Simulation summary

1. Sc2InGaO6 (P-3m1): vdW-DF-C09 (remark: doubtful: it includes the strain energy of another functional's geometry) formation energy -2.74 eV per atom
2. Ti$_6$RuTe$_2$ (P$\bar{6}$2m, #189): WC (remark: doubtful: it includes the strain energy of another functional's geometry) formation energy -0.46 eV per atom
3. Mg2AuIn (Fm-3m): MACE-MPA-0 (machine-learned potential) formation energy -0.30 eV per atom
4. LaIrSiC (P4/nmm, #129): DFT (PBEsol) formation energy -0.63 eV per atom
5. ScRhZn2 (I4/mmm): DFT (PBEsol) formation energy -0.58 eV per atom
6. Rb$_2$TiCl$_6$ (P$\bar{3}$m1, #164): r²SCAN+SOC formation energy -2.10 eV per atom [measured: Rb2TiCl6 (Fm-3m): formation enthalpy = -1767 kJ/mol, or -2.035 eV/atom]
7. BaScAgSe$_3$ (Cmcm, #63): optB86b-vdW (remark: doubtful: it includes the strain energy of another functional's geometry) formation energy -1.48 eV per atom
8. CsRbIn$_2$Br$_6$ (Cm, #8): AM05 (remark: doubtful: it includes the strain energy of another functional's geometry) formation energy -1.26 eV per atom
9. In$_5$N$_2$P$_2$As (R3m, #160): r2SCAN meta-GGA formation energy -0.06 eV per atom
10. MgNbPt$_2$ (P4/mmm, #123): LAK formation energy -0.80 eV per atom
11. T2-MgAl$_2$C$_2$: optB88-vdW (remark: doubtful: it includes the strain energy of another functional's geometry) formation energy -0.22 eV per atom
12. ZrGa$_2$Al (I$\bar{4}$m2, #119): SCAN+rVV10 formation energy -0.59 eV per atom
13. Rb$_2$TiF$_4$Cl$_2$ (C2/m, #12): mBEEF formation energy -3.03 eV per atom
14. YK$_2$BiSeS$_3$ (Pm, #6): r2SCAN meta-GGA formation energy -1.55 eV per atom
15. Hf$_2$TaC$_3$ (I4/mmm, #139): r2SCAN meta-GGA formation energy -1.03 eV per atom
16. WRuIrCo (Pmmm, #47): HSE06 hybrid DFT formation energy 0.00 eV per atom